Simulation summary

## triclinic MnBi2Te4 (space group P-1, triclinic), neutral vacancy on the manganese sublattice (site 2 of 2), supercell size: 28 atoms, reference: pure elements
PBEsol results
remark: not the ground state
defect formation energy: 0.28 eV

## monoclinic YInAlN3 (space group P21, monoclinic), neutral aluminum antisite on the yttrium site, supercell size: 36 atoms, reference: pure elements
MACE-MPA-0 (machine-learned potential) results
defect formation energy: 1.12 eV

## monoclinic In6PAs2Sb3 (space group Cm, monoclinic), neutral vacancy on the indium sublattice (site 4 of 6), supercell size: 24 atoms, reference: pure elements
PBEsol results
remark: doubtful: it relaxed to a cell whose proportions differ from the given one's by over 8%
defect formation energy: 2.79 eV

## Ta4Nb2C3 (space group P31m), neutral Ta-on-Nb antisite, 27-atom cell, from the pure elements
r²SCAN results
defect formation energy: -0.16 eV

## Sn2Ge5Si (space group Pmm2), neutral Si-on-Ge antisite (site 3 of 5), 32-atom cell, from the pure elements
r²SCAN results
defect formation energy: 0.10 eV

## Y2Ir3Zn (space group R-3m), neutral Y vacancy, 24-atom cell, from the pure elements
HSE06 results
remark: doubtful: it includes the strain energy of another functional's geometry
defect formation energy: 3.02 eV

## orthorhombic GaAl3As3Sb (space group Pmm2, orthorhombic), neutral fluorine in an interstitial position, supercell size: 32 atoms, reference: pure elements
TM results
remark: doubtful: it includes the strain energy of another functional's geometry
defect formation energy: -3.17 eV

## Ba2GaAl4Si3 (space group P-4m2), neutral Ba-on-Ga antisite, 40-atom cell, from the pure elements
MACE-MPA-0 (machine-learned potential) results
defect formation energy: 2.57 eV